Simulation summary

crystal & case & functional & remark & log10(k/s⁻¹) from the adsorbed state at 250 °C \\
\hline
β-Si₃N₄(0001) surface terminated with 6.0 OH nm⁻² and 6.0 NH nm⁻² & reaction Ru(cymene)(chd) → Ru(cymene)* + chd (Ru(cymene)(chd) = (1,3-cyclohexadiene)(p-cymene)ruthenium), 1.50 nm² cell, gas at 10 Pa & transition-state theory on rev-vdW-DF2//r2SCAN+rVV10 & this method missed its lab check on sticking probabilities; a lower path may exist; from a constrained structure, not a true saddle; the slab has a lower form; with estimated vibrations & -18.7 \\
amorphous SiO₂ with 4.1×10¹⁴ OH/cm² & reaction O-[C3H9Si]* + Hf(NEtMe)4 → O-Hf(NEtMe)3* + [C3H9Si]NEtMe (Hf(NEtMe)4 = tetrakis(ethylmethylamido)hafnium) at a full inhibitor layer of (dimethylamino)trimethylsilane (bound by SiMe3(NMe2) + H* → SiC3H9* + C2H7N; 2.8 per nm²), less one molecule per cell,, 1.45 nm² cell, gas at 10 Pa & transition-state theory on optB88-vdW//r2SCAN+rVV10 & not checked against measurements; one patch of a glass that a learned potential made; the slab has a lower form; with estimated vibrations & -15.0 \\